| Formula | Space group | System | Method | Remark | Workfunction [eV] | measured |
|---|---|---|---|---|---|---|
| SrZnIn$_{2}$Sn | I4mm | (100) surface plane, 7.1-Å-thick slab | GGA-PBEsol | - | 3.84 | - |
| Fe$_{13}$Si$_{2}$ | C2/m | (100) surface plane, 11.3-Å-thick slab | GGA-PBEsol | - | 4.44 | - |
| Ru$_{2}$AlP | Cmcm | (100) surface plane, 7.7-Å-thick slab | HSE | - | 4.30 | - |
| NbPd$_{3}$Zn$_{2}$ | P4/mmm | (110) surface plane, 6.0-Å-thick slab | optPBE-vdW | - | 4.64 | - |
| MnCo2Ga3 | P4/mmm | (110) surface, 7.8 Å film | HSE | doubtful | 4.34 | - |
| ScZrRuCo | F-43m | (110) surface plane, 4.5-Å-thick slab | r²SCAN | - | 3.85 | - |
| Ru | R-3m | (11-20) surface plane, 4.0-Å-thick slab | AM05 | - | 4.06 | Ru (hcp, P63/mmc): work function 4.52 eV (photoelectric) |
| ScAuSn | P63mc | (10-10) surface, 7.8 Å film | HSE | - | 4.35 | - |
| Y$_{2}$ScIn$_{2}$ | P4/mbm | (100) surface plane, 15.6-Å-thick slab | BEEF-vdW | - | 3.54 | - |
| LaPdNiSb$_{2}$ | P4/nmm | (100) surface plane, 4.6-Å-thick slab | r²SCAN | doubtful | 4.17 | - |
| HfTa$_{2}$NbN$_{4}$ | P3m1 | (11-20) surface plane, 7.5-Å-thick slab | GGA-PBEsol | - | 4.13 | - |
| Ti$_{3}$Ru$_{4}$Al | I4/mmm | (100) surface plane, 10.7-Å-thick slab | HSE | - | 4.49 | - |
| BaPdSi3 | I4mm | (100) surface, 4.4 Å film | DFT-LDA | - | 3.67 | - |
| VS2 | Cmce | sheet, 1 layer | DFT-LDA | doubtful | 6.30 | - |
| MgTi4O8 | F-43m | (001) surface, 8.4 Å film | r²SCAN | - | 3.18 | - |
| Ni$_{5}$Ge | Cmme | (110) surface plane, 8.1-Å-thick slab | r²SCAN | - | 4.89 | - |
| BaGa | P63/mmc | (11-20) surface, 14.0 Å film | HSE | - | 2.67 | - |
| TiNi$_{3}$Zn$_{2}$ | P-3m1 | (10-10) surface plane, 7.1-Å-thick slab | HSE | - | 3.95 | - |
| Ta$_{5}$Pt | C2/m | (110) surface plane, 6.3-Å-thick slab | r2SCAN+SOC | - | 3.90 | - |
| Hf$_{2}$ZrNbS$_{8}$ | Pm | 2D sheet, 2 monolayers | HSE06+D3(BJ) | - | 5.49 | - |
| Hf$_{5}$Rh$_{4}$Cu | P4/mmm | (110) surface plane, 6.9-Å-thick slab | optB88-vdW | - | 4.39 | - |
| BaY$_{2}$Ag$_{3}$ | P4/mmm | (110) surface plane, 7.9-Å-thick slab | GGA-PBEsol | - | 2.91 | - |
| In2GaAs2Sb | P-3m1 | (10-10) surface, 3.4 Å film | v2-sregTM | - | 4.38 | - |
| ZrTa$_{2}$WC$_{4}$ | - | film with its surfaces parallel to the (11-20) planes, ~8 Å thick, outermost Ta replaced by Hf | r²SCAN | - | 3.37 | - |